Simulation summary

compound	system	theory	remark	¹⁷O HFC principal value A_ii (lowest in magnitude) [MHz]	intermediate-magnitude principal value of the ¹⁷O hyperfine tensor [MHz]	principal component of A(¹⁷O) with the largest absolute value [MHz]	A_iso^core(¹⁷O) [MHz]
monoclinic HfO₂	substitutional Al on the Hf site neighboring substitutional Ti on the Hf site, charge 0, spin 1/2, about C1 symmetry, nucleus: O with 1 Ti at 1.89 Å and 2 Hf at 2.12 to 2.21 Å, 2.65 Å from the atom with the most spin	HSE	a lower, rearranged state exists	-2.04	-2.46	-24.6	6.26